First-principles data

gaseous TeOF3⁻, singlet, anion of: trifluorooxotellurium
functional: ωB97X-D3(BJ)
Hirshfeld charge on the Te atom: 0.54 e
Hirshfeld charge on the O atom: -0.51 e
least positive Hirshfeld charge on one F atom: -0.38 e
most positive Hirshfeld charge on one F atom: -0.27 e

gaseous Te(OH)(OMe)⁻, doublet, anion of: hydroxo(methoxo)tellurium
functional: ωB97X-D3(BJ)
Hirshfeld charge on the Te atom: -0.12 e
Hirshfeld charge on the hydroxo ligand: -0.39 e
Hirshfeld charge on the methoxo ligand: -0.48 e
Hirshfeld spin population on the Te atom: 0.78
Hirshfeld spin population on the hydroxo ligand: 0.10
Hirshfeld spin population on the methoxo ligand: 0.12